Simulation summary

BaCoP2O7 (P-1), Sb on the P site (site 2 of 2), site fraction 1/8 by HSE (remark: doubtful: two programs disagree under PBEsol) -> calculated ε(lowest unoccupied) − ε(highest occupied) 4.343 eV
Fr2NaAlCl6 (francium sodium aluminum chloride) (Fm-3m), (110) facet, t_film = 14.6 Å by PET-MAD-S 1.6 (machine-learned potential) -> γ_surf 0.3 J m⁻²
CaCuO2 (P4/mmm), Nb substituting for Cu, 1 in 8 by HSE -> electronic density of states near the Fermi level (within about 0.4 eV) 0.113 states/eV per atom
Mg3Nb6O11 (P-3m1), B substituting for O (next to 1 Mg and 3 Nb), 1 in 22 by r²SCAN+D3(BJ)-ATM (remark: doubtful: it includes the strain energy of another functional's geometry) -> substitution energy 7.3 eV